DFT results

Task: estimate the HSE06+D3(BJ) result for Zr$_4$Se$_7$S (space group Cm, No. 8).
Answer: volume 24 Å3/atom

Q: What does r²SCAN give for Mg$_2$CdTeO$_6$ (space group R3, No. 146)?
A: The static k value is 10.

Task: estimate the PET-OMat-S (machine-learned potential) result for MgScIrSn (space group F-43m, No. 216).
Answer: volume 18 Å3/atom

Q: What does MACE-MPA-0 (machine-learned potential) give for Cu2SO (space group Fmmm)?
A: The volume is 14 Å3/atom.